DFT results

crystal & symmetry & functional & remark & heat of formation [eV/atom] & expt. \\
\hline
trigonal Al$_{2}$AsIn$_{4}$Sb$_{5}$ & P3m1 & PET-OMat-S (machine-learned potential) & - & -0.13 & - \\
trigonal MgO$_{8}$S$_{2}$Sr & P$\bar{3}$m1 & DFT (PBEsol) & - & -2.18 & - \\
hexagonal ScTa$_{5}$ & P$\bar{6}$2m & WC & doubtful: it includes the strain energy of another functional's geometry & 0.30 & - \\
trigonal Pt$_{2}$S$_{3}$Se$_{3}$Zr & P3m1 & vdW-DF & - & -0.80 & - \\
cubic AgInNi & F$\bar{4}$3m & TM & - & 0.17 & - \\
In6AlP7 & I-4m2 & AM05 & doubtful: it includes the strain energy of another functional's geometry & -0.25 & - \\
tetragonal AlBaCuSi$_{2}$ & I$\bar{4}$m2 & LAK & doubtful: it includes the strain energy of another functional's geometry & -0.24 & - \\
rhombohedral As$_{2}$SiZn & R3m & r2SCAN meta-GGA & - & -0.17 & As2SiZn (I-42d): formation enthalpy -92.9 kJ/mol, or -0.241 eV/atom \\
cubic C$_{4}$Hf$_{3}$Mg & Pm$\bar{3}$m & WC & - & -0.41 & - \\
monoclinic PtS$_{2}$Se$_{2}$Zr & C2/m & rVV10 & - & -0.83 & - \\
tetragonal BaCuZr & P4/nmm & MACE-MPA-0 (machine-learned potential) & doubtful: it relaxed to a cell whose proportions differ from the given one's by over 8% & 0.15 & - \\
rhombohedral GaNTi$_{2}$ & R3m & r2SCAN meta-GGA & - & -1.31 & - \\
hexagonal AgAl$_{3}$Ge$_{2}$Y$_{3}$ & P$\bar{6}$2m & HSE06 hybrid DFT & - & -0.70 & - \\
tetragonal KP$_{2}$Ta & I$\bar{4}$2d & WC & - & -0.27 & - \\
rhombohedral BrCsF$_{6}$ & R$\bar{3}$m & PBEsol+D3(BJ) & - & -1.70 & - \\
trigonal N$_{2}$NbTa$_{3}$ & P3m1 & optPBE-vdW & - & -0.87 & - \\
WTi3SSe7 & P3m1 & r²SCAN+D3(BJ) & - & -1.05 & - \\
hexagonal Ba$_{2}$Cl$_{6}$Sr & P$\bar{6}$2m & r²SCAN+D3(BJ)-ATM & - & -2.99 & - \\
monoclinic Ca$_{3}$PbSe$_{6}$Sn$_{2}$ & C2/m & rev-vdW-DF2 & - & -1.29 & - \\
rhombohedral CdPb$_{3}$S$_{2}$Se$_{2}$ & R$\bar{3}$m & DFT (PBEsol) & - & -0.53 & - \\
hexagonal CdI$_{2}$Mg & P6$_{3}$/mmc & vdW-DF3-opt2 & - & -0.86 & - \\
Ba2HfZrN4 & I-4 & OFR2 & - & -1.49 & - \\
orthorhombic LaMgNO & Pmc2$_{1}$ & MACE-MPA-0 (machine-learned potential) & - & -1.99 & - \\
trigonal C$_{4}$SiTa$_{2}$Ti & P3m1 & HSE06 hybrid DFT & - & -0.12 & - \\